## nickel nitride (Ni<sub>3</sub>N) in R-3c
PBEsol results
G: 79 GPa
E-modulus: 209 GPa